First-principles data

Task: estimate the r2SCAN+rVV10 result for cubic Cs4LiCa3Br12 [Im-3m].
Answer: net magnetization 0.016 T and spin polarization P at the Fermi energy -63 %

Q: What does r2SCAN give for tetragonal Mn3FeAl4 [P4/mmm]?
A: The net magnetization is 0.063 T and the spin polarization P at the Fermi energy is 18 %.

Task: estimate the r2SCAN result for Fe4Si [I4/m].
Answer: net magnetization 2.01 T and spin polarization P at the Fermi energy -26 %

Task: estimate the r2SCAN result for orthorhombic VNi5Pt2 [Pbam].
Answer: net magnetization 0.28 T and spin polarization P at the Fermi energy -57 %

Q: What does r2SCAN+rVV10 give for hexagonal La6RuSb2 [P-62m]?
A: The net magnetization is 0.098 T and the spin polarization P at the Fermi energy is -11 %.

Q: What does r2SCAN+U give for monoclinic BiV5O10 [C2/m]?
A: The net magnetization is 0.45 T.

Q: What does r2SCAN give for Ba2CaCuSb2F14 [C2/c]?
A: The net magnetization is 0.038 T.

Task: estimate the r2SCAN result for orthorhombic YHfCo10 [Pmmm].
Answer: net magnetization 1.13 T and spin polarization P at the Fermi energy -49 %

Q: What does r2SCAN give for trigonal BiZrIrO6 [P-31c]?
A: The net magnetization is 0.19 T and the spin polarization P at the Fermi energy is -100 %.

Task: estimate the r2SCAN result for monoclinic V2FePd8 [C2/m].
Answer: net magnetization 0.009 T and spin polarization P at the Fermi energy -50 %

Q: What does r2SCAN give for orthorhombic KEuVO4 [Cmcm]?
A: The net magnetization is 0.73 T.

Q: What does r2SCAN+rVV10 give for rhombohedral NaUSn2S6 [R3]?
A: The net magnetization is 0.047 T.